At the detailed balance with unit sticking on RPBE//rev-vdW-DF2 level, Al(N(CH3)2)2I adsorbed on Al/Cu-terminated η2-CuAl(001) (axes b < c < a) (remark: the same calculation in rev-vdW-DF2 missed its lab check on binding energies) shows a common logarithm of the desorption rate coefficient k_des in s⁻¹ at 200 °C of 4.2, a common logarithm of the desorption rate coefficient k_des in s⁻¹ at 300 °C of 7.0 and a common logarithm of the desorption rate coefficient k_des in s⁻¹ at 400 °C of 8.9.
At the PBEsol on rescaled r2SCAN geometries level, a free-standing wire, 1.18 nm across and running along [2-1-10], of Al₃Pt₂ (No. 164) (29 atoms/cell, cell formula Al₁₇Pt₁₂) (remark: partly reconstructed from the ideal cut) shows an electronic density of states at the Fermi energy, N(EF) of 0.383 states/(eV atom).
According to transition-state theory on r2SCAN+rVV10, one triplet O2 molecule in amorphous phase of Al₃O₃N (at one cell's bottleneck, in a ring of 5 Al and 5 O atoms, centred 1.22 Å from the nearest atom of the undisturbed glass, closest contact O to O 1.98 Å) (remark: not checked against measurements; a learned potential made the glass; bonds of the glass change; the search can miss sites where the gas takes an electron or reacts; for the intact gas, which may also react with the glass; the gas is partly an ion, which semilocal DFT favours; some of the gas's spin passes to the glass; a lower path may be missing; uncertain by an order of magnitude or more; a real film may be far more permeable) has a log₁₀[P/(mol m⁻¹ s⁻¹ Pa⁻¹)] (that cell, dilute gas, 25 °C) of -104.4, a log₁₀[P/(mol m⁻¹ s⁻¹ Pa⁻¹)] (that cell, dilute gas, 200 °C) of -71.8 and a log₁₀[P/(mol m⁻¹ s⁻¹ Pa⁻¹)] (that cell, dilute gas, 400 °C) of -55.2.
At the PBE0-D3(BJ) on r2SCAN+rVV10 geometries level, the reaction Si-C + CH3OH → Si-OCH3 + H-C of one molecule with one Si-C bond in Si₄₀O₄₀N₁₈C₁₀H₁₄ model of amorphous SiOCN with 11 at.% hydrogen (for a single site chosen for its low-energy transition state, bond length 1.91 Å, the Si under attack bound to 1 O and 3 C and the departing C to 4 Si, Si–C–Si angles to the bond 106°, 107° and 122°) (remark: the same calculation in r2SCAN+rVV10 missed its lab check on reaction energies; the glass is a bond-switching model) shows a reaction energy ΔE referenced to the isolated molecule and the bare glass, negative if favorable of 0.21 eV.
According to PBEsol on HSE06 geometries, the (Be_Si–Oᵢ) defect complex in 4H-silicon carbide (No. 186) (4H polytype, charge -1, spin 1/2, on the quasi-cubic site of Si, about Cs symmetry, nucleus: O with 1 C at 1.36 Å, 1 Si at 1.67 Å and 1 Be at 1.78 Å, part of the defect, 1.36 Å from the atom with the most spin) has a ¹⁷O A_iso of -8.70 MHz, a ¹⁷O anisotropic HFCC A_aniso (A∥ = A_iso + 2A_aniso) of -16.0 MHz, a ¹⁷O nuclear quadrupole coupling e²Qq/h of 7.90 MHz and a spin density integrated over the atom's Voronoi cell of 0.085 electrons.
At the CCSD(T)//ωB97X-D3(BJ) level, the gas-phase dissociation BMe2(Me-amd) → BMe2 + Me-amd (Me-amd: N,N'-dimethylacetamidinato) (remark: not checked against measurements) shows a 0 K bond dissociation energy of 5.16 eV.
At the r2SCAN with a full core hole level, an O atom (neighbours Ga at 1.85 Å (which has 4 O), Ga at 1.87 Å (4 O), In at 2.13 Å (5 O)) in amorphous 1:3:2 indium-gallium-zinc oxide (defect-free, melt-quenched sample 7, broadened by 1 eV, energy scale aligned to the experimental peak of ZnO) (remark: not checked against measurements; a learned potential made the glass) shows an O K-edge σ_abs at peak 1 of 5 of 1.03 Mb, an O K-edge absorption cross section at the 2nd of 5 peaks of 1.05 Mb, an O K-edge XANES intensity at the top of peak 3 of 5 (as a cross section) of 1.06 Mb, a σ_abs at the 4th of 5 O K-edge maxima of 0.53 Mb and a σ_abs at the 5th of 5 O K-edge maxima of 0.43 Mb.
At the DFT-r2SCAN level, Ru substituting for Al at the coincidence interface of Al3Sc(111) with N-terminated wurtzite AlN(000-1) (substituting on the most open Al site, one solute atom per 1.16 nm², matched at 4:13 surface cells, rotated by 13.9°, AlN strained by 3.2% and 3.2%) (remark: not checked against measurements; an idealized interface, with no sites tried inside the AlN) shows an E_seg relative to a substitutional site in bulk Al₃Sc (negative if bound) of 0.09 eV.
At the DFT-r2SCAN level, an In atom (bonded to 5 O; 2.76 Å from the defect) at an O vacancy holding one H (charge +1; as H on metal; the missing O was bonded to 3 In and 1 Zn; nearest metals Zn at 2.0 Å, In at 2.3 Å, In at 2.4 Å, In at 2.8 Å and In at 2.8 Å) in amorphous 5:1:6 indium-gallium-zinc oxide (remark: such values missed their lab check, which had only other elements; a learned potential made the glass; the sign means little, as η is near 1) shows a ¹¹⁵In quadrupolar coupling constant C_Q of -154 MHz and a quadrupole asymmetry parameter η of 0.97.
At the rev-vdW-DF2 level, the band of the O-C stretch of CH3 bonded to O (one mode per cell) at the reacting site after the step O-HfCl3* + MeOH → O-HfCl2(OMe)* + HCl (earlier: HfCl4 binds at O-H and loses Cl as HCl) on hydroxylated α-cristobalite SiO₂(101) (single silanols, 4.9 OH/nm²) (1.6 nm² supercell) (remark: the product may have lower forms) shows a ⟨d⟩ of the stretching bonds of 1.426 Å.
At the PBEsol on HSE06 geometries level, an As dangling bond (backed by one Al, one Ga and one In) with added OH (charge 0; 0.6 Å into the In0.5Ga0.5As from the interface; nearest its centre are O at 0.6 Å, H at 1.1 Å and As at 1.5 Å) in a stack of Al₂O₃ on arsenic-terminated (001) In₀.₅Ga₀.₅As (remark: atoms' shifts narrowly missed their lab check; one small model of the interface; the alloy is an ordered stand-in) shows an As 3d ΔBE due to the defect (initial state, single atom, r = 1.5 Å from the defect centre) of 0.56 eV, an Al 2p ΔBE due to the defect (initial state, single atom, r = 2.2 Å from the defect centre) of -0.12 eV, a Ga 2p ΔBE due to the defect (initial state, single atom, r = 2.6 Å from the defect centre) of 0.03 eV, an O 1s ΔBE due to the defect (initial state, single atom, r = 2.9 Å from the defect centre) of 0.00 eV, an O 1s ΔBE due to the defect (initial state, single atom, r = 3.0 Å from the defect centre) of -0.02 eV and an O 1s ΔBE due to the defect (initial state, single atom, r = 3.4 Å from the defect centre) of -0.12 eV.
According to rev-vdW-DF2 on r2SCAN+rVV10 geometries, the reaction Si-H + HBr → Si-Br + H2 of one molecule with one Si-H bond in hydrogenated amorphous silicon carbonitride (SiCN:H) with 21% H (modelled as Si46N32C26H28) (at one 1.49 Å bond picked for a low transition state, with the attacked Si bonded to H at 1.49, N at 1.81, C at 1.94 and C at 2.13 Å, and the leaving H to 1 Si) (remark: not checked against measurements; the glass is a bond-switching model; this glass's gap and easiest reactions may be those of defects) has a pre-reaction complex (PRC) formation energy from the free gas molecule and the empty glass host of -0.54 eV.